| formula | symmetry | system | functional | remark | result |
|---|---|---|---|---|---|
| Ga2O3 in the amorphous phase | - | Ga atom (bonded to 5 O; 3.99 Å from the defect) at an O vacancy (charge 0; the missing O was bonded to 3 Ga; nearest metals Ga at 1.6 Å, Ga at 1.8 Å, Ga at 2.1 Å, Ga at 3.1 Å and Ga at 3.3 Å) | HSE06 on r2SCAN geometries | such values missed their lab check; a learned potential made the glass | ⁷¹Ga quadrupole coupling constant (C_Q) 30.0 MHz |
| gas-phase oxidative addition Ru(cymene) + CH3OH → RuH(cymene)(CH3O) | - | cymene: p-cymene | ωB97X-V | - | Hirshfeld partial charge on the Ru atom of the first reactant 0.19 e |
| GeS2 glass | - | one NH3 molecule | r2SCAN on r2SCAN+rVV10 geometries | not checked against measurements; a learned potential made the glass | ΔE_sol (free gas → lowest-energy site, negative if exothermic, median over 5 cells) -1.04 eV |
| second transition state in the aqueous oxidation of the Si-Ge bond of Si(GeH3)2(OH)-GeH3 (a cluster model of SiGe) by H2O2 with NH3 | - | 3 further explicit waters, etchant at 1 mol/L, its parts already together, multistep oxidation; at this point: Ge-O forms, Si-Ge breaks, O-O breaks and H transfer | B3LYP-D4/C-PCM | - | Si–Ge distance to the leaving group 2.576 Å; abs(ν_imag) 449 cm-1 |
| Rh(CH2CHCH2)3(ads) → Rh(CH2CHCH2)2(ads) + CH2CHCH2(ads) on O-covered Rh(111), initial O coverage 10.2 atoms nm⁻² | - | surface cell area 1.57 nm² | harmonic transition-state theory on RPBE//rev-vdW-DF2 | an adsorbed state may be short-lived; the path may rise further; only an estimate, as no saddle converged; may be too fast, as any rise to the separated fragments isn't counted; the reactant is unbound in this method, so this means little | base-10 logarithm of the forward reaction rate constant in s⁻¹ at 200 °C 8.7; base-10 logarithm of the forward reaction rate constant in s⁻¹ at 300 °C 9.4; base-10 logarithm of the forward reaction rate constant in s⁻¹ at 400 °C 9.9 |
| amorphous In-Zn oxide (In:Zn = 1:1) | - | In atom (bonded to 6 O; 3.64 Å from the defect) at an O vacancy holding one H (charge +1; as H on metal; the missing O was bonded to 2 In and 2 Zn; nearest metals Zn at 1.9 Å, In at 2.1 Å, In at 2.2 Å, Zn at 2.3 Å and Zn at 3.0 Å) | LAK on r2SCAN geometries | such values missed their lab check, which had only other elements; a learned potential made the glass | ¹¹⁵In NQCC (C_Q) 144 MHz |
| uncovered (110) face of copper | - | surface Cu atom (bonded to 7 Cu, and to N of the adsorbate; 0.1 Å above the adsorbate-free surface's top heavy atom; one of 3 alike) beside the adsorbed product of the step N2H4 → NHNH2* + H* (N2H4 dissociates at a bond to H), coverage 0.93 × 10¹⁴ cm⁻² | r2SCAN on r2SCAN+rVV10 geometries | the product may have lower forms | Cu Bader charge (ground state) 0.16 e; Bader atomic charge q(Cu) in the core-hole final state, hole charge counted 0.63 e; peak-to-peak variation of the initial-state copper 2p3/2 shift among like atoms 0.18 eV |
| amorphous HfO2 with 6.7 OH per nm², then modified (added HCl: 0.8 per nm²) | - | recoil ejection of HfCl from the surface, single trajectory, recoil energy 20.41 eV, whole HfCl group kicked along the outward surface normal, 6 Hf–O bonds to the surface, group's Hf atom 3.26 Å below the topmost atom, 1.19 nm² cell, 0 K | r2SCAN molecular dynamics | may be off, as the trajectory didn't conserve energy well; a learned potential made the glass | ejection angle from the surface normal as the HfClO(OH) clears the surface 24 deg; in-plane centre-of-mass kinetic energy of the HfClO(OH) group as it comes free 0.35 eV; rovibrational kinetic energy of HfClO(OH) as it clears the surface 0.97 eV; kinetic energy Ek of the slab as the HfClO(OH) comes free of the surface 2.88 eV; max. displacement in the slab as the HfClO(OH) group gets clear 4.61 Å |
| aqueous-phase ligand exchange between [Mo(OH)4(H2O)2] and C2H4O2 yielding [Mo(C2H3O2)(OH)3(H2O)2] + H2O | - | ligand, in any protonation state: acetate | r2SCAN-D4/SMD//B3LYP-D4 with no outer waters | not checked against measurements, and ωB97M-V/SMD's mean absolute error on binding constants is 9.3 log units | log_10 K (25 °C) 5.9 |
| α-quartz SiO2 | P3221 | Ge on Si's site next to S on O's site, charge +1, spin 1/2, about C1 symmetry, nucleus: O with 2 Si at 1.62 to 1.63 Å, 3.04 Å from the atom with the most spin | HSE06 | - | Np↑ − Np↓ in the atom's PAW sphere 0.022 electrons |
| reaction cyclo[C(CH3)(SiI2)CHCHCHCH]* → cyclo[C(CH3)(SiI)CHCHCHCH]* + I* on Si-terminated ZrSi2(021) (axes c < a < b) | - | - | optB88-vdW//rev-vdW-DF2 | not checked against measurements | ΔE_rxn (species adsorbed separately) -0.98 eV |
| amorphous Cu50Zr50 with one Zr atom replaced by Si | - | average over sites | RPBE on r2SCAN geometries | not checked against measurements; a learned potential made the glass; only 1 site gave a value | E_sub with μ_Si and μ_Zr set to the bulk elements -0.18 eV |
| ZnO (zinc monoxide) | - | substitutional rhodium on the zinc site, charge +1, spin 1, about C3v symmetry, nucleus: Rh with 5 O at 2.04 to 2.08 Å, part of the defect and with the most spin | HSE06 | - | atomic spin population (Voronoi partitioning) 1.453 electrons; s-orbital spin population in the atom's PAW sphere 0.002 electrons; Np↑ − Np↓ in the atom's PAW sphere 0.032 electrons; d-orbital spin population in the atom's PAW sphere 1.346 electrons; f-electron spin density integrated over the atomic PAW sphere 0.001 electrons |
| fluorinated monoclinic ZrO2(-111), with 18.0 F per nm² | - | reaction Zr(hfac)3* + F* + Hhfac(g) → Zr(hfac)4* + HF(g) at a top Zr atom (originally bonded to 6 F; already out on the surface, 6.4 Å from its lattice site), in a rebuilt form of the surface, 1.33 nm² cell | HSE06-D3(BJ)//r2SCAN+rVV10 | not checked against measurements; crowded by its periodic images; the last uptake includes an O atom's return to its site; the surface has many rebuilt forms, and lower ones may exist; the surface is metastable, as it has a lower form | reaction energy of the ligand's uptake 0.58 eV |
| In-N bond breaking by HBr(aq) in InN modeled as an In(OH)2(H2O)-NH2 cluster | - | reactants plus 3 explicit H2O, preformed etchant complex conc. 1 M, incoming group attaches to the metal first | ωB97M-V/SMD//B3LYP-D4 | this method missed its lab check; the metal has fewer neighbors than in many solids, so may react far more easily than its film; the metal may hold too few waters; ωB97M-V's barriers on metals are below measured ones | Gibbs free energy of activation ΔG‡ at 25 °C for the greatest climb from the reactants or any previously reached minimum 46.8 kJ/mol; common logarithm of the transition-state theory (TST) rate per bond per second with 1 molar pre-associated etchant at 25 °C 4.6 |
| the third transition state in the aqueous cleavage of the Si-Si bond of Si(SiH3)2(OH)-SiH3 (a cluster model of silicon) by NH3 | - | 3 further explicit waters, etchant at 1 mol/L, associative path; at this point: H transfer | ωB97M-V/SMD//B3LYP-D4 | - | charge of the central Si in Knizia's intrinsic atomic orbital scheme 0.96 e; intrinsic atomic orbital (IAO) charge of the departing silicon -0.03 e |
| interstitial N beneath the mixed Si/Ti-terminated (131) surface of C54 TiSi2 | - | lattice labelled with a < b < c, θ = 1.4 N atoms nm⁻², preferred site 2.15–4.3 Å deep | rev-vdW-DF2 | - | N vibrational frequency (lowest of three modes, frozen lattice) 324 cm-1; wavenumber ν̃ of the second highest of three localised nitrogen vibrations in a static lattice 668 cm-1; N vibrational frequency (highest of three modes, frozen lattice) 735 cm-1 |
| gaseous NbCl4(NHtBu) | - | name: (tert-butylamido)tetrachloroniobium | ωB97M-V without VV10//ωB97X-D3(BJ) | not checked against measurements | isotropic static electronic polarizability 24.3 Å³ |
| solid Re(C8H7)(CO)3 (C8H7 has SMILES C1=Cc2ccc[c-]2C1) | - | molecular crystal, space group P-1, 2 formula units per primitive cell | PBE0-D4//rev-vdW-DF2 | the same calculation in rev-vdW-DF2 missed its lab check on differences between like compounds; melting and decomposition are ignored; this method overstates metal-organics' vapor pressures, on average over tenfold; a very soft mode may overstate the entropy and pressure | log₁₀(P_sat/Pa) at 25 °C 0.2; log₁₀(P_sat/Pa) at 75 °C 2.6; log₁₀(P_sat/Pa) at 125 °C 4.3; subl. temp. (VP = 1 mmHg) 338 K |
| supported Bi_2 cluster on bare β-phase Si3N4(0001) | - | non-reacted adsorption configuration | rev-vdW-DF2 | the same calculation in r2SCAN+rVV10 missed its lab check; the surface is metastable, as it has a lower form | heaped or upright minus flat-lying energy difference 3.08 eV |
| SiH3Cl* → SiH2Cl* + H* over Si-terminated CoSi2(111) in the presence of 6.3 CH2CHCH2 per nm² | - | surface cell area 1.12 nm² | harmonic transition-state theory on rev-vdW-DF2 | this method missed its lab check on clean surfaces' barriers; the surface itself rearranges; the layer rearranges into a higher form than its reference, and a lower one may exist; the barrier may be too high, as the path starts above the reactants' lowest state; the search may have missed a lower arrangement of the layer; a lower path may have been missed; DFT didn't follow the whole path | log10 of the reverse rate constant in s⁻¹ at 300 °C, per site at unit coverages -0.1 |
| Me-amd(ads) + O(ads) → CH3NC(CH3)NCH2(ads) + OH(ads) on Co(0001) | - | Me-amd: N,N'-dimethylacetamidinate | optB88-vdW//rev-vdW-DF2 | not checked against measurements | ΔE_rxn (species adsorbed separately) 0.28 eV |
| In-Ga-Zn oxide (amorphous, 1:1:2 metal atomic ratio) | - | O atom (bonded to 1 Ga and 2 Zn; 3.16 Å from the defect) at an O vacancy with one H 2.1 Å away (charge -1; as H on metal; the missing O was bonded to 1 Ga and 3 Zn; the metals nearest to the vacant site are Ga at 1.5 Å, Zn at 1.7 Å, Zn at 1.8 Å, Zn at 2.0 Å and Zn at 3.3 Å) | LAK on r2SCAN geometries | such values missed their lab check; a learned potential made the glass; it may ionize in a larger cell; metals trap two of the electrons, and in HSE06 such forms are almost never as stable as charge +1 | ¹⁷O NMR quadrupolar coupling parameter C_Q 5.19 MHz |
| interstitial Cl in amorphous InGaZnO4 (cooled at 3 K/ps) | - | at a site where it rests at charge -1 as a chloride ion, with Cl bonded to Zn at 2.47 Å, Zn at 2.59 Å, Zn at 2.83 Å, Fermi level at the conduction band minimum, against ½Cl2 | HSE06 | a learned potential made the glass; not checked against measurements; one site in one model; includes a lasting rearrangement of the glass | formation energy in charge state -1 -0.71 eV |